Calculated properties

[PBEsol] La5AuSn2 (Pbam): bulk modulus = 51 GPa
[PBEsol] V7Co6 (R-3m): bulk modulus = 247 GPa
[PET-OMat-S (machine-learned potential)] Mg4SnSb (P4/mmm): bulk modulus = 37 GPa
[SevenNet-0 (machine-learned potential)] PdPt5AlIn (Immm): bulk modulus = 208 GPa